At the r²SCAN level, the scandium zinc hydride ScZnH (P4/mmm, tetragonal) shows a maximum magnetic moment on an individual atom of 0.29 μ_B, a μ0M of 0.00 T, a magnitude of the spin polarisation P at the Fermi energy of 0.0 % and a lowest energy among non-FM spin configurations, referenced to FM of -18 meV per magnetic atom. At the r²SCAN level, BaCaGe (Pnma) shows a low-frequency dielectric constant of 29.7. At the r²SCAN+rVV10 level, TlInSeS (P6_3/mmc, hexagonal) shows a ρ_calc of 7.09 g/cm3, an energy above the lowest-energy combination of other phases of 17 meV/atom and an atomization energy per atom of 3.37 eV per atom. According to HSE, calcite-type ScBO3 (R-3c, rhombohedral) has a calculated energy gap of 6.30 eV. At the r²SCAN level, Hf2PTe (P6_3/mmc, hexagonal) shows an average volume per atom of 20.9 Å3/atom. At the a learned potential, harmonic, on a structure that the potential relaxed and DFT didn't level, the cesium lead fluoride Cs4Pb3F10 (Pc, monoclinic) shows a lowest zone-center optical phonon frequency (MLIP, imaginary shown as negative) of 16 cm⁻¹, a highest Γ-point phonon frequency without LO-TO splitting (machine-learning potential) of 420 cm⁻¹, a lowest phonon frequency at cell-doubling wavevectors from a machine-learning potential (negative if imaginary) of 1 cm⁻¹, a largest imaginary phonon frequency from a machine-learning potential (given as negative, 0 if none) of 0 cm⁻¹, an upper limit of the phonon spectrum predicted by an ML potential of 420 cm⁻¹ and a mean phonon frequency ⟨ω⟩ (MLIP) of 135 cm⁻¹. When As2Te3 (C2/m) is measured, the formation enthalpy is -38 kJ/mol, or -0.0788 eV/atom. At the r²SCAN+rVV10 level, beta-As2Te3 (R-3m) shows a formation energy of 0.01 eV per atom. At the HSE level, Sn(SeO3)2 (P-3, trigonal) shows a calculated minimum direct band gap of 4.52 eV.